Simulation summary

clean (111) surface of copper in comparison with amorphous SiO₂ bearing 4.1 OH per square nanometer, initial uptake of (cyclopentadienyl)tris(dimethylamido)hafnium after the inhibitor trichloro(propyl)silane (100 Pa; a layer with a one-molecule gap in each cell wherever it stays), precursor pressure at the surface 10 Pa by transition-state theory on r2SCAN+rVV10 (no better than guessing on published processes) (remark: this method missed its lab check on sticking probabilities; first steps on ideal surfaces, not a film's selectivity; one patch of a glass that a learned potential made; the slab has a lower form; this approach missed its lab check on selectivity; uptake on Cu(111) may be too high) -> log10(R_Cu(111)/R_SiO₂) for uptake at 150 °C 0.0, log10(R_Cu(111)/R_SiO₂) for uptake at 250 °C 0.0